| formula | space group | system | theory | remark | E_surf [J m-2] |
|---|---|---|---|---|---|
| (100)-oriented monoclinic Y6Bi2SbTe3 surface | C2/m, No. 12 | Y2BiTe-terminated, with Y2SbTe beneath | r2SCAN+rVV10 | - | 0.59 |
| Sr2BiIrO6 | R-3 | (11-20) surface, ending in O over O and O | r2SCAN | - | 0.70 |
| (111)-oriented cubic HoTl3 surface | Pm-3m, No. 221 | HoTl3-terminated, with HoTl3 beneath | r2SCAN | - | 0.56 |
| (110)-oriented cubic Ru2CrGe surface | Fm-3m, No. 225 | Ru2CrGe-terminated, with Ru2CrGe beneath | r2SCAN | - | 2.41 |
| TaMoN | P4/nmm | (101) surface, ending in MoN over Ta | r2SCAN | - | 3.32 |
| (10-1)-oriented triclinic Co2P3O10 surface | P-1, No. 2 | O-terminated, with O, P, O and Co beneath | r2SCAN+U | - | 0.47 |
| Mg4CdS5 | P3m1 | (11-20) surface, ending in Mg4CdS5 over Mg4CdS5 | r2SCAN | - | 0.59 |
| (110)-oriented L21 Co2MnGa surface | - | Co2MnGa-terminated, with Co2MnGa beneath | r2SCAN | - | 2.07 |
| (110)-oriented tetragonal CuMnTeO6 surface | P42nm, No. 102 | terminated by 3 O, with Cu2Mn2Te2O6 beneath | r2SCAN | - | 0.87 |
| (110)-oriented cubic Ni3Ga surface | Pm-3m, No. 221 | terminated by a half layer of Ni, with NiGa beneath | r2SCAN | - | 2.16 |
| (111)-oriented cubic GdBe13 surface | Fm-3c, No. 226 | terminated by a half layer of Be, with a half layer of Be, a half layer of Be and 3 Be beneath | r2SCAN | - | 2.58 |
| (001)-oriented monoclinic Gd5Ru2 surface | C2/c, No. 15 | GdRu-terminated, with Gd beneath | r2SCAN | - | 1.23 |
| (10-11)-oriented rhombohedral HfNi3 surface | R-3m, No. 166 | terminated by a half layer of Ni, with 2 Ni and Ni beneath | r2SCAN | - | 2.55 |
| Li2Pt | P6/mmm | (11-20) surface, ending in half a plane of Li2Pt over Li2Pt | r2SCAN | - | 0.89 |
| BaMg2OsH8 | P42/mmc | (001) surface, ending in half a plane of BaH2 over H | r2SCAN | - | 0.60 |
| (101)-oriented tetragonal In2GeTe surface | I-42d, No. 122 | terminated by a half layer of In, with Te beneath | r2SCAN+rVV10 | - | 0.73 |
| (101)-oriented tetragonal Sr5Bi2O2 surface | P4/mmm, No. 123 | terminated by a half layer of Bi, with Sr beneath | r2SCAN+rVV10 | - | 0.75 |
| (10-11)-oriented trigonal YAlSi2 surface | P-3m1, No. 164 | Si-terminated, with Al beneath | r2SCAN | - | 0.86 |
| (10-10)-oriented hexagonal Sc3IrZn3Ge2 surface | P-62m, No. 189 | Sc-terminated, with Ge beneath | r2SCAN | - | 1.44 |
| Y2AlGe3 | Pnma | (101) surface, ending in Y over Y and Ge | r2SCAN | - | 0.87 |
| (110)-oriented monoclinic CaZrSiO5 surface | C2/c, No. 15 | O-terminated, with CaSiO, O and O beneath | r2SCAN | - | 1.40 |
| (001)-oriented tetragonal LiPN2 surface | I-42d, No. 122 | terminated by a half layer of N, with LiP beneath | r2SCAN | - | 2.63 |
| rammelsbergite (NiAs2) | - | (100) face, As-terminated, with Ni beneath | r2SCAN | - | 1.08 |
| (10-12)-oriented trigonal Sc3AsP2 surface | P-3m1, No. 164 | Sc3AsP2-terminated, with Sc3AsP2 beneath | r2SCAN | - | 0.80 |
| (001)-oriented monoclinic SrTi4O8 surface | C2/m, No. 12 | terminated by a half layer of Sr, with 4 O beneath | r2SCAN+U | The ionisation energy lies outside the usual range, so it may be wrong | 0.65 |
| (110)-oriented β-Mg2Si surface | - | Mg2Si-terminated, with Mg2Si beneath | r2SCAN | - | 0.90 |
| (10-11)-oriented rhombohedral LaGaN surface | R-3m, No. 166 | Ga-terminated, with N beneath | r2SCAN | - | 1.12 |
| (101)-oriented orthorhombic Y2Rh3Ge5 surface | Ibam, No. 72 | Rh-terminated, with Ge beneath | r2SCAN | - | 1.09 |
| (011)-oriented orthorhombic Ba3SnO surface | Imma, No. 74 | terminated by a half layer of O, with Ba beneath | r2SCAN+rVV10 | - | 0.82 |
| (010)-oriented monoclinic Sc5AsTe5 surface | C2/m, No. 12 | Sc5AsTe5-terminated, with Sc5AsTe5 beneath | r2SCAN+rVV10 | - | 0.50 |
| (001)-oriented tetragonal LiIrSn4 surface | I4/mcm, No. 140 | terminated by a half layer of Li, with 2 Sn beneath | r2SCAN | - | 0.55 |
| (0001)-oriented hexagonal YV6Sn6 surface | P6/mmm, No. 191 | terminated by a half layer of Sn, with Sn beneath | r2SCAN | - | 1.53 |